## hydroxylated α-cristobalite SiO₂(101) (single silanols, 4.9 OH/nm²), N atom (in C2H8NOSi; bonded to 2 C and Si) of the adsorbed product of the step O-SiH(NMe2)2* + H2O → O-SiH(NMe2)(OH)* + HNMe2 (earlier: SiH(NMe2)3 binds at O-H and loses NMe2 as HNMe2), surface concentration Γ = 0.61 nm⁻²
HSE06 ΔSCF on r2SCAN+rVV10 geometries results
remark: its lab check passed, but had no case like this; the product may have lower forms
binding energy E_b of the nitrogen 1s level with respect to the vacuum level of the surface without adsorbates (calibrated to one measured line): 404.26 eV

## β-Si₃N₄(0001) surface with 6.0 NH₂ and 6.0 NH groups per nm², N atom (in C4H14N3Zr; bonded to 2 C and Zr; one of 2 alike) of the adsorbed product of the step N-Zr(NMe2)3* + NH3 → N-Zr(NH2)(NMe2)2* + HNMe2 (earlier: Zr(NMe2)4 binds at N-H and loses NMe2 as HNMe2), surface concentration Γ = 0.67 nm⁻²
r2SCAN ΔSCF on r2SCAN+rVV10 geometries results
remark: its lab check passed, but had no case like this; the product may have lower forms
binding energy E_b of the nitrogen 1s level with respect to the vacuum level of the surface without adsorbates (calibrated to one measured line): 401.14 eV
ΔBE(N 1s) vs. the substrate peak: 0.72 eV
N 1s core-level shift excluding final-state screening, relative to the same line of the substrate: 0.42 eV
final-state (screening) contribution to the N 1s binding energy shift from the substrate line: 0.30 eV